## TiCr2 (Fd-3m, no. 227), +2.25% shear, axes [001] and [110]
r2SCAN results
remark: without LO-TO splitting
highest-frequency Γ mode without LO–TO splitting: 411 1/cm

## AlSeCl7 (P1, no. 1), at 6 GPa
MACE-MPA-0+D3(BJ) (machine-learned potential) results
remark: without LO-TO splitting
highest-frequency Γ mode without LO–TO splitting: 548 1/cm

## Hg6S4SeTe (P3m1, no. 156)
r2SCAN results
remark: without LO-TO splitting
highest-frequency Γ mode without LO–TO splitting: 271 1/cm

## Hg2Zn4S5Se (R3m, no. 160), (0001) biaxial strain, ε = -1%
PBEsol results
remark: without LO-TO splitting
highest-frequency Γ mode without LO–TO splitting: 337 1/cm